Computed values

TiSi3C4 [P3m1, #156]; SevenNet-0 (machine-learned potential); C44: 65.35 GPa